compound	space group	system	functional	remark	surface energy [J m-2]
FePt₂	I4/mmm	(101)-oriented surface, 13.2 Å film	rVV10	doubtful: it includes the strain energy of another functional's geometry	2.12
HfFeGe	P4/nmm	(001) surface, 12.4 Å film	SevenNet-l3i5 (machine-learned potential)	-	1.03
LaPt₂Ga	P6₃/mmc	(112̄0)-oriented surface, 10.9 Å film	r²SCAN	-	1.21
ordered Rb₀.₅Na₀.₅HgBr₃	R3̄	(112̄0)-oriented surface, 3.6 Å film	vdW-DF2	doubtful: it includes the strain energy of another functional's geometry	0.12
potassium azide (KN₃)	R3̄m	(112̄0)-oriented surface, 4.1 Å film	SCAN+rVV10	doubtful: it includes the strain energy of another functional's geometry	0.20
L21 HfPd₂Sn	-	(110)-oriented surface, 11.5 Å film	MACE-MPA-0 (machine-learned potential)	-	1.07
Fe5GaAl4	P4/mmm	(110) surface, 4.0 Å film	GGA-PBEsol	-	1.94
K₂IrO₄	C2/m	(001)-oriented surface, 11.6 Å film	SevenNet-0 (machine-learned potential)	-	0.39
Ir4Rh	R-3m	(10-11) surface, 9.3 Å film	HSE12s	doubtful: it includes the strain energy of another functional's geometry	3.24
FePtCu	Imm2	(100)-oriented surface, 4.0 Å film	GGA-PBEsol	-	2.31
Ti₃RuZn₂	P4/mmm	(101)-oriented surface, 8.8 Å film	DFT-LDA	doubtful: it includes the strain energy of another functional's geometry	2.61
Ti₃MoRh₂	P3̄m1	(101̄0)-oriented surface, 7.5 Å film	GAM	doubtful: it includes the strain energy of another functional's geometry	2.93
Sc₆SiTe₅	C2/m	(010)-oriented surface, 18.3 Å film	r²SCAN	-	0.62
Pd₅Cu₄	I4/mmm	(101)-oriented surface, 10.1 Å film	SOGGA	doubtful: it includes the strain energy of another functional's geometry	2.01
WRu₃	I4/mmm	(100)-oriented surface, 5.7 Å film	r²SCAN	-	3.40
Ca₃Ga₄Al₂	C2/m	(010)-oriented surface, 8.8 Å film	HSEsol	doubtful: it includes the strain energy of another functional's geometry	1.12